Ba3Cu3Ga8 [Immm] by r2SCAN -> ΔEf -0.33 eV/atom
rubidium indium plutonium sulfide Rb3InPu3S8 [R-3m, No. 166] by r²SCAN+rVV10 -> ΔEf -1.69 eV/atom